Computed values

Bi₂I₂SSe (Pm, #6), ultrathin sheet, thickness 1 layer by r2SCAN+rVV10 → hole mass (harmonic mean over directions) 0.893 m_e